Calculated properties

Ir(111), with a quarter layer of O in fcc hollows (2×2), surface Ir atom (bonded to 9 Ir, and to O of the adsorbate; 1.2 Å below the adsorbate-free surface's top heavy atom) beside intact adsorbed O2, coverage 0.98 per nm²
functional: r²SCAN+rVV10
shortest Ir–Ir bond length: 2.71 Å
longest Ir-Ir bond distance: 2.76 Å
d(Ir–O_ads): 1.99 Å